Computed values

Ag16Zn8WSi7O32 [P1] by r2SCANh -> net moment 0.0 μB/atom